Cu2 O4 S2 Sb2 Y1 (space group I4/mmm), neutral point defect Sb_{Cu}, simulation box of 44 atoms by rVV10 => N(E) within ~0.4 eV of E_F 0.247 states/eV per atom
Cs2 Pd1 Te2 (space group Immm) by rMS-RPBEl => harmonic mean of the directional hole effective masses 0.790 m₀
Ag1 As2 Sc1 (space group P4/nmm) by hybrid DFT (HSE06) (remark: doubtful: it includes the strain energy of another functional's geometry) => E_form -0.71 eV per atom
TiRu4Al3 (space group I4/mmm) by hybrid DFT (HSE06) => N(E) within ~0.4 eV of E_F 0.545 states/eV per atom
Br3 Cl3 Ti2 (space group P6̄2m), neutral point defect V_{Ti}, simulation box of 24 atoms by r2SCAN50 (remark: doubtful) => theoretical largest gap near E_F 3.427 eV
S3 Te1 Zn4 (space group R3m), (112̄0) slab, 7.8 Å thick layer by MACE-MPA-0 (machine-learned potential) => surface formation energy 0.25 J/m^2
Sc5GeS4 (space group I4/m), (100) surface, 8.2 Å film by WC (remark: doubtful: it includes the strain energy of another functional's geometry) => surface formation energy 1.02 J/m^2
Ca1 Sn1 Zn1 (space group Pnma) by DFT (PBEsol) => N(E) within ~0.4 eV of E_F 0.267 states/eV per atom
Pd2 Sc3 (space group P4/mbm), (100) slab, 10.9 Å thick layer by MS1 => E_vac − E_F 3.59 eV
Co1 F6 Os1 (space group R3̄) by DFT (PBEsol) => magnetization M 0.62 μB per atom
Au2 Cu4 La3 (space group C2/m), neutral point defect La_{Au}, simulation box of 27 atoms by hybrid DFT (HSE06) => N(E) within ~0.4 eV of E_F 0.614 states/eV per atom
Ni1 Ta1 Te2 (space group Pmna), 2D sheet, 2L by vdW-DF3-opt1 => N(E) within ~0.2 eV of E_F 0.494 states/eV per atom
Fe6AlGa (space group Amm2) by PBEsol+DMFT => largest long-lived d-shell local moment in the paramagnetic state 1.436 Bohr magnetons, maximum instantaneous local moment of a d shell 2.166 Bohr magnetons, quasiparticle mass enhancement 1/Z 3.642
Co4 In1 S8 (space group F4̄3m) by PBEsol+DMFT => largest long-lived d-shell local moment in the paramagnetic state 0.141 Bohr magnetons, maximum instantaneous local moment of a d shell 1.321 Bohr magnetons
Al2NP (space group Pmc21), C substituting for P, 6.25% C by WC => theoretical largest gap near E_F 0.509 eV, theoretical energy gap between occupied and unoccupied states 0.000 eV
TaNbSi2P2 (space group P4mm), neutral Ta vacancy, 24-atom cell by SCAN => N(E) within ~0.4 eV of E_F 0.235 states/eV per atom
K3Na3Nb8P5O35 (space group R32), F substituting for O (site 6 of 7), 1 in 35 by SevenNet-l3i5 (machine-learned potential) => ΔE_sub 0.41 eV
Al2 Ta1 Zn1 (space group P4/mmm), point defect Sn_{Ta}, site fraction 1/8 by DFT (LDA) => N(E) within ~0.4 eV of E_F 0.417 states/eV per atom
Br6 Cs1 Mn1 Sc1 (space group P312) by optB88-vdW => magnetization M 0.56 μB per atom
Cr1 Mo2 (space group P3̄m1) by DFT (r2SCAN) => average volume per atom 14.3 Å³ per atom
I6 In2 Zr1 (space group R3̄), 2D sheet, 2L by DFT (LDA) => theoretical min. direct gap 1.331 eV
BaSnO3 (space group C2/c) by DFT (PBEsol) => E_form -2.16 eV per atom
As1 F1 La1 Rh1 (space group P4/nmm), (101) slab, 7.3 Å thick layer by HSE12s => theoretical energy band gap 0.29 eV
V6AlN (space group R-3) by DFT (r2SCAN) => a 7.276 Å, length of lattice vector c 6.628 Å, D_calc 5.682 g/cm³, avg. NN distance r_NN 2.065 Å, mean bond length at the Al site for 12-fold coordination 2.696 Å